| Compound | Symmetry | Case | Functional | Electronic density of states near the Fermi level (within about 0.4 eV) [states/eV per atom] |
|---|---|---|---|---|
| Pt2Rh | I4/mmm | neutral Rh vacancy defect (v_Rh), 27-site supercell | r2SCAN+D3(BJ) | 1.398 |
| SnGe | Cm | Ge-site Bi (Bi_Ge) (site 4 of 4), substituted fraction x = 1/16 | HSE06 | 0.155 |
| L12 Al3Sc | Pm-3m | - | WC | 0.328 |
| MgZr3Sc3Sn | Pm | - | LDA | 1.290 |
| Zn2La3Sr | P4/mmm | Zn-site Al (Al_Zn), substituted fraction x = 1/8 | r2SCAN | 1.059 |
| SnCuAgTe3 | P2_1/m | neutral Cu vacancy defect (v_Cu), 24-site supercell | PBEsol | 0.471 |
| ScRuPtSn | I-4m2 | neutral Sc-on-Sn antisite, 32-atom cell | MS1 | 0.285 |
| Ga6HfSc | P4/mmm | - | HISS | 0.264 |
| Y4Sb3Te | Cmmm | - | PBEsol | 0.271 |
| Al2Nb4CN | P-3m1 | Nb-site Ta (Ta_Nb) (next to 3 C), substituted fraction x = 1/16 | r2SCAN | 0.327 |
| Ga4Pt4Ca3 | I-42m | - | r2SCAN+SOC | 0.320 |
| Mo2C | P-31m | Co substituting for Mo, 1 in 18 | HSE06 | 0.466 |